AgCuPd₃Sr (P6₃/mmc, no. 194) was studied in DFT (r2SCAN), where its density of electronic states g(E) within roughly 0.4 eV on either side of the Fermi level equals 0.388 states/eV per atom and its mixing energy relative to SrPd₃Cu₂ and SrPd₃Ag₂ in the P6/mmm structure equals 29.01 meV/atom. La(Ba) (next to 12 Ba) in ordered Ba₀.₇₅Sr₀.₂₅ (P6̄m2, no. 187) (substituted fraction x = 1/27) was studied in r²SCAN+SOC, where its density of electronic states g(E) within roughly 0.4 eV on either side of the Fermi level equals 1.690 states/eV per atom. Within hybrid DFT (HSE06), Al₅Ba₄GaSr (P6̄m2, no. 187) is found to have a density of electronic states g(E) within roughly 0.4 eV on either side of the Fermi level of 0.586 states/eV per atom. Within r²SCAN+rVV10, Si(As) (site 1 of 4) in AlAs₄In₅N₂ (P3m1, no. 156) (substituted fraction x = 1/12) is found to have a density of electronic states g(E) within roughly 0.4 eV on either side of the Fermi level of 0.117 states/eV per atom. Within DFT (LDA), CGe₉Si₂ (P3m1, no. 156) is found to have a density of electronic states g(E) within roughly 0.4 eV on either side of the Fermi level of 0.114 states/eV per atom. Within DFT (LDA), CrSnO2 (P63/mmc) (remark: doubtful) is found to have a density of electronic states g(E) within roughly 0.4 eV on either side of the Fermi level of 0.223 states/eV per atom. Within MN12-SX, A15 SiV₃ is found to have a density of electronic states g(E) within roughly 0.4 eV on either side of the Fermi level of 0.863 states/eV per atom. Within r²SCAN+SOC, Cu(Pt) in filled skutterudite BaGe₁₂Pt₄ (substituted fraction x = 1/8) is found to have a density of electronic states g(E) within roughly 0.4 eV on either side of the Fermi level of 0.455 states/eV per atom. Within optB88-vdW, Ir₄NbSn₇ (Fd3̄m, no. 227) (pair in the far arrangement) (remark: doubtful) is found to have a density of electronic states g(E) within roughly 0.4 eV on either side of the Fermi level of 0.456 states/eV per atom. Na substituting for Ti in L12 TiPd3 (Pm-3m) (1 in 8) was studied in hybrid DFT (HSE06) (remark: doubtful), where its density of electronic states g(E) within roughly 0.4 eV on either side of the Fermi level equals 0.168 states/eV per atom. Within vdW-DF3-opt2, Rh₂Sc₇Se₂ (Imm2, no. 44) is found to have a density of electronic states g(E) within roughly 0.4 eV on either side of the Fermi level of 0.850 states/eV per atom. Nb(Ti) in 1T-Se₂Ti (substituted fraction x = 1/9) was studied in r²SCAN+D3(BJ), where its density of electronic states g(E) within roughly 0.4 eV on either side of the Fermi level equals 0.351 states/eV per atom. Within DFT-PBEsol, Sn(Ga) in FeGaMnMo (F4̄3m, no. 216) (substituted fraction x = 1/8) is found to have a density of electronic states g(E) within roughly 0.4 eV on either side of the Fermi level of 0.602 states/eV per atom. CoGa₆La (P4/mmm, no. 123) was studied in r²SCAN+SOC, where its density of electronic states g(E) within roughly 0.4 eV on either side of the Fermi level equals 0.395 states/eV per atom. V(Ag) (q = 0) in AgAl₆Sr (P4/mmm, no. 123) (32-atom supercell) was studied in vdW-DF2, where its density of electronic states g(E) within roughly 0.4 eV on either side of the Fermi level equals 0.295 states/eV per atom. Ge(Si) (next to 2 Pd, 2 Si and 4 Ti) in PdSi₄Ti₂Zr (Pm, no. 6) (dopant: Ge, 6.25%) was studied in DFT (LDA), where its density of electronic states g(E) within roughly 0.4 eV on either side of the Fermi level equals 0.516 states/eV per atom.